With r2SCAN+rVV10, we obtain for C8H7NO6 (space group P21/m, monoclinic) a B0 of 25 GPa.

Calculations on Cr2NiIr8 (space group C2/m, monoclinic) with r²SCAN yield a largest on-site spin moment (sphere-integrated) of 2.29 Bohr magnetons.

Calculations on U2CoC2H (space group Immm, orthorhombic) with r²SCAN yield a ħω_p (intraband, unscreened) of 2.86 eV, a minimum unscreened ħω_p over polarizations of 1.47 eV, a lowest bulk plasmon energy of 17.02 eV, a solar absorptance αs (opaque) of 50 %, a light transmittance τv of a 10 nm layer of 30 % and a width of the hyperbolic frequency range of 0.00 eV.

Calculations on TmScIn2Te4 (space group P2/m, monoclinic) with r2SCAN+rVV10 yield a N(EF) of 0.074 per eV per atom.